V$_{5}$Mo$_{3}$ intermetallic [P4/mmm]
functional: HISS
theoretical band gap: 0.00 eV

BaTl$_{2}$MoWO$_{8}$ [R3m]
functional: r2SCAN
theoretical band gap: 4.03 eV

ZrPd$_{3}$ intermetallic [I4/mmm], (100) face, 5.9-Å-thick slab
functional: HSE06
theoretical band gap: 0.00 eV

In4PAs3 [Pmn21], (110) surface, 8.3 Å film
functional: MS1
theoretical band gap: 0.92 eV

Ba2Pt [R-3m], (11-20) surface, 6.8 Å film
functional: HSE06
theoretical band gap: 0.00 eV

strontium iron zirconium oxide (SrFe$_{2}$ZrO$_{6}$) [Pmn2$_{1}$], (110) face, 8.8-Å-thick slab
functional: optPBE-vdW
remark: not the ground state
theoretical band gap: 0.00 eV

LaZr$_{2}$Ir$_{2}$ intermetallic [I4/mmm], (100) face, 9.0-Å-thick slab
functional: HSE06
theoretical band gap: 0.00 eV

Sc$_{3}$AsTe$_{3}$ [P2$_{1}$/m], (010) face, 9.9-Å-thick slab
functional: HSE06
theoretical band gap: 0.72 eV

CaSc$_{4}$Ni$_{5}$ intermetallic [P4/mmm], (110) face, 9.0-Å-thick slab
functional: HSE06
theoretical band gap: 0.00 eV

Ag$_{3}$ZnIn$_{8}$ intermetallic [Pm$\bar{3}$m]
functional: WC
theoretical band gap: 0.00 eV

RhPt$_{2}$Bi$_{4}$ intermetallic [C2/m], (001) face, 12.1-Å-thick slab
functional: MS1
theoretical band gap: 0.00 eV

lanthanum gold aluminum germanide (La$_{2}$AuAl$_{6}$Ge$_{4}$) [R$\bar{3}$m]
functional: GAM
theoretical band gap: 0.00 eV

Hf$_{2}$Ta$_{2}$CN$_{3}$ [P$\bar{3}$m1]
functional: HISS
theoretical band gap: 0.00 eV

Ca$_{3}$Bi$_{3}$As$_{2}$PSe$_{2}$S [P1]
functional: GLLB-SC
theoretical band gap: 1.81 eV

Nb$_{2}$Cu$_{4}$AlGa intermetallic [P4/mmm]
functional: HSE06
theoretical band gap: 0.00 eV

aluminum iron nickel carbide (AlFeNi$_{2}$C) [P4/mmm]
functional: r2SCAN
theoretical band gap: 0.00 eV